Computed values

Crystal & Space group & System & Theory & Remark & Result \\
\hline
Mg2SO4 & P2/c & - & r²SCAN+D3(BJ) & - & first-shell ⟨d⟩ at the Mg site 2.057 Å \\
Ba3HfTi2O9 & Amm2 & -2.25% biaxial strain in the (010) plane & r²SCAN & - & d$_{max}$ from Hf to its first coordination shell 2.059 Å; relative change in the (010) interplanar spacing 1.244 % \\
monoclinic C$_{20}$H$_{8}$O$_{2}$ & P2$_{1}$/c & - & AK13 & doubtful & orientationally averaged effective hole mass (harmonic average) 5.719 m_e \\
trigonal GeSn$_{3}$S$_{6}$Te$_{2}$ & P3m1 & - & rev-vdW-DF2 & - & density of states within about 0.4 eV of the Fermi energy 0.353 states/eV per atom \\